triclinic Ag<sub>4</sub>Al<sub>5</sub> (P-1), (100) face, 16.1 Å thick layer by mTASK -> DOS near E<sub>F</sub> (about ±0.2 eV) 0.263 states/eV per atom
Ta2WMoP4 (P-6m2, #187), (11-20)-oriented surface, 8.1 Å thick film by r²SCAN -> surface energy per unit area 2.58 J/m^2
rhombohedral SrPbSe<sub>2</sub> (R-3m), neutral interstitial O (O<sub>i</sub>), supercell of 28 atoms by LDA -> calculated widest DOS gap near the Fermi level E<sub>F</sub> 1.225 eV, calculated energy separation between the highest filled and lowest empty states 1.225 eV
hexagonal BaCuSi (P-6m2), (11-20) face, 6.2 Å thick layer by r2SCAN+SOC -> work function 2.68 eV
Mg2MnNi3 (P63/mmc) by HISS -> calculated bandgap 0.00 eV
rhombohedral ZnCr<sub>2</sub>GeO<sub>6</sub> (R3) by r2SCAN+rVV10 -> calculated widest DOS gap near the Fermi level E<sub>F</sub> 2.446 eV, calculated energy separation between the highest filled and lowest empty states 2.446 eV
cubic Mg<sub>2</sub>Si, Se-for-Si substitution (SeSi), substitution level 1/16 by PBEsol+D3(BJ) -> max. atomic spin moment m<sub>s</sub> 0.000 μ_B
Na2Li2PbSb2 (R-3m) by PBEsol+D3(BJ) (remark: doubtful: it includes the strain energy of another functional's geometry) -> E<sub>f</sub> -0.42 eV atom⁻¹
KLaHf2O6 (C2/m) by r²SCAN -> mean nearest-neighbour (NN) distance of hafnium for a coordination number of 5 2.030 Å
Zr<sub>3</sub>Fe<sub>2</sub>Cu, (110) slab, with a thickness of about 9 Å by SOGGA -> DOS near E<sub>F</sub> (about ±0.2 eV) 0.863 states/eV per atom
monoclinic Zr<sub>2</sub>CoNi (P2<sub>1</sub>/m), (010) face, 6.0 Å thick layer by TASK -> work function 3.56 eV
cubic Ba<sub>2</sub>ZrTiO<sub>6</sub> (Fm-3m), La-for-Zr substitution (LaZr), substitution level 1/4 by r²SCAN (remark: doubtful) -> substitution energy E<sub>sub</sub> 4.53 eV